face-centered cubic Pt: theory against experiment

Lattice thermal conductivity at 300 K. Experiment gives 0.71 W/(cm K), or 71 W/(m K) (thermal conductivity, fcc (A1), 273 K), 71.6 W/(m K) (thermal conductivity, fcc, 300 K), 69.5 W/(m K) (thermal conductivity, crucible material) and 72 W/(m K) (thermal conductivity, bulk). Calculations give 9.5 W/(m K) with r2SCAN.

Longitudinal speed of sound. In the lab it is 3.96 km/s (polycrystal, 293 K) and 4080 m/s, or 4.08 km/s (fcc, 293 K). Calculations give 4.189 km/s with PBEsol, 3.97 km/s with SCAN, 4.174 km/s with revTPSS, 3.87 km/s with optB88-vdW, 3.522 km/s with LAK, 4.16 km/s with MS2, 3.828 km/s with PET-OMAD-S (machine-learned potential), 4.147 km/s with WC, 3.953 km/s with PBE, 3.879 km/s with PET-OMat-S (machine-learned potential), 3.928 km/s with PW91, 4.276 km/s with LDA, 4.028 km/s with r2SCAN and 4.2 km/s with revPBE+D3.

Shear modulus. Experiment gives 62.2 GPa. Calculations give 37.72 GPa with SCAN, 31.75 GPa with BLYP, 53.3 GPa with r2SCAN+D4, 27.4 GPa with CHGNet 0.3.0 (machine-learned potential), 49.09 GPa with MACE-MPA-0 (machine-learned potential), 69.85 GPa with LDA, 55.48 GPa with PBE, 66.43 GPa with PBEsol, 55.2 GPa with r2SCAN+rVV10, 59.99 GPa with optB86b-vdW, 62.12 GPa with EAM (force field), 47.2 GPa with BEEF-vdW, 52.46 GPa with PW91 and 69.25 GPa with AM05.